{"compound": "clean In0.5Ga0.5As(110) slab", "system": "surface Ga atom (bonded to 3 As, and to O of the adsorbate; 0.6 Å below the adsorbate-free surface's top heavy atom) beside intact adsorbed acetylacetone (enol), coverage 0.69 per nm²", "method": "r2SCAN ΔSCF on r2SCAN+rVV10 geometries", "remark": "its lab check passed, but had no case like this; the alloy is an ordered stand-in", "core-level Ga 2p3/2 binding-energy shift (relative to the substrate's own line) [eV]": 0.17, "initial-state part of the Ga 2p3/2 shift (relative to the substrate's own line) [eV]": -0.14, "final-state (screening) part of the Ga 2p3/2 shift (relative to the substrate's own line) [eV]": 0.31}
{"compound": "bare (010) face of beta-Ga2O3", "system": "surface Ga atom (bonded to 5 O; 1.7 Å below the adsorbate-free surface's top heavy atom) beside reacted B2H6 (split into B2H5 (on O) and H (on Ga)), coverage 0.73 per nm²", "method": "HSE06 ΔSCF on r2SCAN+rVV10 geometries", "remark": "its lab check passed, but had no case like this; the surface is metastable, as it has a lower form; other products may be lower", "core-level Ga 2p3/2 binding-energy shift (relative to the substrate's own line) [eV]": 0.06}
{"compound": "clean GaAs(110) slab", "system": "surface Ga atom (bonded to 3 As, and to O of the adsorbate; 0.5 Å below the adsorbate-free surface's top heavy atom) beside intact adsorbed H2O2, coverage 0.74 per nm²", "method": "PBEsol ΔSCF on r2SCAN+rVV10 geometries", "remark": "its lab check passed, but had no case like this; at best metastable, as a reacted form is lower", "core-level Ga 2p3/2 binding-energy shift (relative to the substrate's own line) [eV]": 0.19}